1. bare Ru(0001) versus dried amorphous SiO2, with strained, exposed Si and 1.4 free OH per nm², initial uptake of tricarbonyl(trimethylenemethane)ruthenium with no inhibitor, P_prec = 10 Pa: transition-state theory on optB88-vdW//r2SCAN+rVV10 (no better than guessing on published processes) (remark: r2SCAN+rVV10 missed its lab check on sticking probabilities; first steps on ideal surfaces, not a film's selectivity; one patch of a glass that a learned potential made; the limits are for a further step that takes 1 s or no time; the slab has a lower form; this approach missed its lab check on selectivity; uptake on Ru(0001) may be too high; uptake on dried SiO2 is rough) lower limit of log10 of the uptake rate on Ru(0001) over that on dried SiO2 (150 °C) 5.1, lower limit of log10 of the uptake rate on Ru(0001) over that on dried SiO2 (250 °C) 5.1, lower limit of log10 of the uptake rate on Ru(0001) over that on dried SiO2 (350 °C) 5.0, upper limit of log10 of the uptake rate on Ru(0001) over that on dried SiO2 (150 °C) 6.6, upper limit of log10 of the uptake rate on Ru(0001) over that on dried SiO2 (250 °C) 8.7, upper limit of log10 of the uptake rate on Ru(0001) over that on dried SiO2 (350 °C) 10.1